Computed values

hexagonal Pd6Sb2P (space group #189) / HSEsol / N(E) within ~0.2 eV of E_F 0.439 states/eV per atom
Rb2PdH2 (space group I4/mmm), (001) surface, 12.7 Å film / AM05 / surface energy per unit area 0.09 J m⁻²
rhombohedral Cu2Ag5 (space group #166), (11-20) surface plane, 7.0 Å slab / r2SCAN+SOC (remark: doubtful: it includes the strain energy of another functional's geometry) / surface energy per unit area 1.12 J m⁻²
orthorhombic RuV5 (space group #65) / OFR2 / N(E) within ~0.4 eV of E_F 1.050 states/eV per atom
tetragonal AgBa2O4 (space group #139) / r²SCAN / formation energy per atom -1.77 eV per atom
trigonal MoTaSi2C4 (space group #156), (11-20) surface plane, 7.8 Å slab / HSE (remark: doubtful: it includes the strain energy of another functional's geometry) / surface energy per unit area 2.09 J m⁻²
Na4MgSi2Se6 (space group C2), neutral Na vacancy (site 3 of 4), 26-atom cell, from the pure elements / TM (remark: doubtful: it includes the strain energy of another functional's geometry) / defect formation energy 2.92 eV
trigonal PbNaCsF6 (space group #149), neutral H interstitial (H_i), 27-atom supercell / TM / M_tot per cell 1 μB / largest atomic spin magnetic moment 0.291 μB